formula; case; theory; remark; energy cost of removal at the easiest site found, with any ligands abstracted from the surface [eV]
initially bare α-Al2O3(1-102), after adsorbing 12.3 HF per nm²; removal of one surface atom as H2O(g), 1.22 nm² cell; HSE06//r2SCAN+rVV10; "not checked against measurements; a rebuilt layer, which a real surface needn't reach; an upper bound"; 0.64
initially bare ZrN(100), after adsorbing 14.3 F per nm²; removal of one surface atom as ZrF4(g), 0.84 nm² cell; RPBE//r2SCAN+rVV10; "not checked against measurements; a rebuilt layer, which a real surface needn't reach; an upper bound; the slab may be too thin"; 0.77
H-capped Ge(111) (H:Ge = 1:1 in the top layer) carrying 0.8 adsorbed O per nm²; removal of one surface atom as Ge(g), in-plane supercell area: 1.25 nm2; r2SCAN+rVV10; "not checked against measurements; an upper bound"; 6.00
initially clean GaAs(110) after adsorption of 8.9 F atoms per nm²; removal of one surface atom as GaF3(g), in-plane supercell area: 1.35 nm2; rev-vdW-DF2//r2SCAN+rVV10; "not checked against measurements; a rebuilt layer, which a real surface needn't reach; an upper bound"; 2.11
W(110), with half a layer of O in threefold hollows (2×1), after adsorbing 7.1 Cl per nm²; removal of one surface atom as W(g), 1.13 nm² cell; rev-vdW-DF2//r2SCAN+rVV10; "not checked against measurements; a rebuilt layer, which a real surface needn't reach; an upper bound"; 9.58
initially clean InP(110) after adsorption of 12.2 Br atoms per nm²; removal of one surface atom as PBr3(g), in-plane supercell area: 1.47 nm2; RPBE//r2SCAN+rVV10; "not checked against measurements; a rebuilt layer, which a real surface needn't reach; an upper bound"; 1.52
a-Si3N4 with F and NH (rearranged) plus 6.9 adsorbed HF per nm²; removal of one surface atom as SiF4(g), in-plane supercell area: 1.16 nm2; r2SCAN+rVV10; "not checked against measurements; a rebuilt layer, which a real surface needn't reach; an upper bound; one patch of a glass that a learned potential made"; 3.70
bare Nb(110) following oxygen adsorption, 26.1 × 10¹⁴ cm⁻² O added; removal of one surface atom as NbO2(g), in-plane supercell area: 0.92 nm2; r2SCAN+rVV10; "not checked against measurements; a rebuilt layer, which a real surface needn't reach; an upper bound"; 10.43
initially bare TiN(100), after adsorbing 1.4 I per nm²; removal of one surface atom as TiI(g), 0.71 nm² cell; RPBE//r2SCAN+rVV10; "not checked against measurements; an upper bound"; 7.00
restructured low-cristobalite SiO2(101) carrying NH2, after uptake of 2.5 HCl nm⁻²; removal of one surface atom as H2O(g), in-plane supercell area: 1.63 nm2; rev-vdW-DF2//r2SCAN+rVV10; "not checked against measurements; an upper bound; the surface is metastable, as it has a lower form"; 2.55
19.6 O atoms nm⁻² on initially bare Si0.5Ge0.5(100) with p(2×2) buckled dimers; removal of one surface atom as Si(g), in-plane supercell area: 1.23 nm2; rev-vdW-DF2//r2SCAN+rVV10; "not checked against measurements; a rebuilt layer, which a real surface needn't reach; an upper bound; one random arrangement of the alloy"; 7.98
H-terminated Si(110) surface, one H atop each top Si atom, after I substitution of 9.6 H nm⁻²; removal of one surface atom as SiI4(g), in-plane supercell area: 1.25 nm2; HSE06//r2SCAN+rVV10; "not checked against measurements; a rebuilt layer, which a real surface needn't reach; an upper bound"; 2.03
diamond(111), with one H on each top C atom, after replacing 1.1 H per nm² by Cl; removal of one surface atom as CCl(g), in-plane supercell area: 0.88 nm2; HSE06//r2SCAN+rVV10; "not checked against measurements; an upper bound"; 10.11
H-terminated 4H-SiC(000-1) (one H per top C atom) after adsorption of 12.2 H per nm²; removal of one surface atom as SiH3(g), in-plane supercell area: 0.98 nm2; RPBE//r2SCAN+rVV10; "not checked against measurements; a rebuilt layer, which a real surface needn't reach; an upper bound; on the hexagonally stacked one of this polytype's two terraces"; 2.74
Cl-substituted SrO-terminated tetragonal SrTiO3(001), initially bare, with 7.4 O per nm² each swapped for 2 Cl; removal of one surface atom as SrCl2(g), in-plane supercell area: 1.21 nm2; r2SCAN+rVV10; "not checked against measurements; a rebuilt layer, which a real surface needn't reach; an upper bound"; 4.05
initially bare Ru(10-10), after adsorbing 4.4 I per nm²; removal of one surface atom as Ru(g), 0.92 nm² cell; RPBE//r2SCAN+rVV10; "not checked against measurements; an upper bound; r2SCAN+rVV10's magnetism here may be an artefact"; 7.11
HCl-modified α-MoO3(010) (1.5 molecules/nm² adsorbed on the bare surface); removal of one surface atom as H2O(g), in-plane supercell area: 1.29 nm2; rev-vdW-DF2//r2SCAN+rVV10; "not checked against measurements; an upper bound; the slab may be too thin"; 0.99
initially clean In0.5Ga0.5As(110) after adsorption of 2.7 Cl atoms per nm²; removal of one surface atom as GaCl3(g), in-plane supercell area: 1.46 nm2; rev-vdW-DF2//r2SCAN+rVV10; "not checked against measurements; a rebuilt layer, which a real surface needn't reach; an upper bound; the alloy is an ordered stand-in"; 2.70
bare Ag(111) following hydrogen adsorption, 3.5 × 10¹⁴ cm⁻² H added; removal of one surface atom as Ag(g), in-plane supercell area: 0.86 nm2; RPBE//r2SCAN+rVV10; "not checked against measurements; an upper bound"; 2.43
initially bare Au(111), after adsorbing 6.9 O per nm²; removal of one surface atom as Au(g), 0.87 nm² cell; r2SCAN+rVV10; "not checked against measurements; a rebuilt layer, which a real surface needn't reach; an upper bound"; 4.38